At the B3LYP-D4/C-PCM with 12 explicit outer waters level, the monocation [La(C5H7O2)(OH)(H2O)5]⁺ in water solution (dodecahedral, singlet, ligand bound by 2 carbonyl O; ligand, in any protonation state: acetylacetonate) shows an average of the La–O(C=O) bond lengths of 2.538 Å, an average La–O(hydroxide) bond length of 2.447 Å, a ⟨r(La–OH2)⟩ of 2.699 Å, a number of H-bonds donated to outer-shell waters of 9 and a hydrogen-bond number N_HB (donor: outer waters, acceptor: solute) of 8.